Simulation summary

Sc3TcC4 (Immm), (001) slab by DFT (r2SCAN) → vacuum work function 2.50 eV
Cs2FeO4 (Pnma), temperature: 300 by Boltzmann equation in PET-OMat, on a structure that the potential relaxed and DFT didn't → avg. phonon linewidth/frequency (300 K, BTE, ML potential) 30.89 %
CaBi2Te4 (R-3m), (0001) slab by r2SCAN+rVV10 → specific surface energy 0.15 J m⁻²
Mg2GaSbTe2 (P3m1) by r2SCAN+rVV10 → shear modulus G 18 GPa, Young's modulus E 46 GPa
Li2PtH3 (Immm) by DFT (r2SCAN) → ΔH_f -0.49 eV/atom
SrAuIn6 (P4/mmm) by Ziman's formula (on r2SCAN's electron-phonon coupling, with PBEsol's spin-orbit correction) → d ln ρ_e-ph/dT at room temperature (r2SCAN, SOC-corrected where applicable) 0.341 % per K
ZnAlSbTe (I2_12_12_1) by DFT (r2SCAN) → volume 29.1 Å3/atom
Li3TaO4 (I-43m), temperature: 300 by Boltzmann equation in PET-MAD, on a structure that the potential relaxed and DFT didn't → mean LTC at room temperature (phonon Boltzmann equation, machine-learned force field) 4.06 W/m·K, maximum directional lattice thermal conductivity κ_lat at room temperature (BTE with MLIP force constants) 4.06 W/m·K, κ_L along the lowest-κ direction at room temperature (MLIP, BTE) 4.06 W/m·K, κ_L anisotropy (max/min) at room temperature from the phonon BTE with an ML potential 1.00, MLIP-BTE average κ_lat at room temperature with no isotope scattering 4.07 W/m·K, avg. phonon linewidth/frequency (300 K, BTE, ML potential) 3.14 %
Be2TeO5 (C2/c) by DFT (r2SCAN) → shear modulus G 89 GPa, Young's modulus E 215 GPa
Zn4H2SCl4 (P6_3mc) by hybrid DFT (HSE06) → net magnetization 0.00 μ_B/atom
HgSn2Se3 (C2/m) by r2SCAN+rVV10 → crystallographic density D_x 7.04 g/cm³, cohesive energy per atom 2.96 eV/atom, N(E_F) 0.052 per eV per atom
CsRbZnPb (Pnma) by hybrid DFT (HSE06) → calculated smallest valence-to-conduction band separation at the same k-point 0.55 eV, calculated E_gap with SO coupling 0.50 eV, crystallographic density D_x 4.63 g/cm³, formation energy with respect to competing phases 15 meV/atom
Al2WO6 (P4_2/mnm) by r2SCAN+U → crystallographic density D_x 6.40 g/cm³, formation energy with respect to competing phases 4 meV/atom
Zn5Ga16O2N18 (Cm) by DFT (r2SCAN) → net magnetization 0.00 μ_B/atom
Cd3Zn5Br16 (C2) by r2SCAN+rVV10 → volume 30.1 Å3/atom
Li3Hf3Ta2Co5Ge5 (C2), temperature: 600, bands: hse06, doping: 21 by Boltzmann transport at a constant relaxation time (r2SCAN's bands fitted to HSE06's, with spin-orbit coupling) → S (p-type, 10²¹ cm⁻³, 600 K, constant τ) 192 μV K⁻¹, conductivity effective mass m*_c at 600 K for a hole concentration of 10²¹ cm⁻³ 2.72 m₀, complexity factor N_v*K* for p-type doping of 10²¹ carriers/cm³ at 600 K 2.1, p-type PF_max (600 K, τ = 10 fs) 38.2 μW/(cm K²), peak thermoelectric power factor (PF) for holes along the most favourable axis at 600 K with a constant relaxation time of 10 fs 61.4 μW/(cm K²), p-type power factor anisotropy at 600 K (best-axis peak over worst-axis value at the same doping) 2.5
ErOI (P4/ncc) by hybrid DFT (HSE06) (remark: 4f levels left out) → calculated band gap 4.42 eV
VCr2SiB5 (Pmm2) by DFT (r2SCAN) → max. atomic moment 1.80 μ_B, net magnetization 0.00 T, abs((N_↑ − N_↓)/(N_↑ + N_↓)) at E_F 0.00 %
Sr2PH (P2_1/c) by DFT (r2SCAN) → r2SCAN high-frequency relative permittivity 5.85
CaIn2S4 (Cccm) by SCAN → net magnetization 0.00 μ_B/atom
Sc3ZrS4 (Pm-3m) by DFT (r2SCAN) → net magnetization 0.00 μ_B/atom
RaIn4S7 (Pc) by hybrid DFT (HSE06) → calculated band gap 2.68 eV
CuAlOTe (P4/nmm) by r2SCAN+rVV10 → crystallographic density D_x 6.24 g/cm³, formation energy with respect to competing phases 446 meV/atom, cohesive energy per atom 4.41 eV/atom, N(E_F) 0.24 per eV per atom
W2RhPt3 (Pmm2) by DFT (r2SCAN) → B_0 315 GPa
K2Cu3S2F (R-3m) by hybrid DFT (HSE06) → calculated band gap 2.41 eV
Ru4AlGe3 (P4/mmm), (001) slab by DFT (r2SCAN) → specific surface energy 1.55 J m⁻²
TlScTi7O16 (P1) by r2SCANh → crystallographic density D_x 3.62 g/cm³
BaNb2Te4 (Pbcm), temperature: 600, bands: hse06, carriers: holes, doping: 19 by AMSET without the carriers' screening of phonons (r2SCAN's bands fitted to HSE06's, with spin-orbit coupling) → S (AMSET, p = 10¹⁹ cm⁻³, T = 600 K) 366 μV K⁻¹, (S²σ)_max for hole doping (AMSET, T = 600 K) 13.4 μW/(cm K²), peak thermoelectric power factor (PF) for holes along the most favorable axis calculated with AMSET at 600 K 19.4 μW/(cm K²), AMSET p-type PF_best/PF_worst at 600 K and the optimal doping for the best axis 6.6, ZT_max (p-type, T = 600 K, κ_ph assumed) 0.64
Sr2LaNb4SbO8 (P2_1/m) by DFT (r2SCAN) → shear modulus G 53 GPa, Young's modulus E 140 GPa
24R-SiC by hybrid DFT (HSE06) → calculated smallest valence-to-conduction band separation at the same k-point 3.81 eV, crystallographic density D_x 3.24 g/cm³, formation energy with respect to competing phases -276 meV/atom; vs experimental value: SiC (3C, F-43m): smallest direct gap = 6.0 eV (298 K); SiC (phase not stated): density = 3.22 g/cm³ (whisker)
Mn2Sb2O7 (P3_1) by r2SCAN+U → shear modulus G 75 GPa, Young's modulus E 190 GPa
NaLa2BiSeS (R3m) by Meep, on r2SCAN with the gap of HSE06 → ER of the wire-grid polarizer (WGP) at 248 nm 38.3 dB, transmission of the wire grid at 248 nm 43 %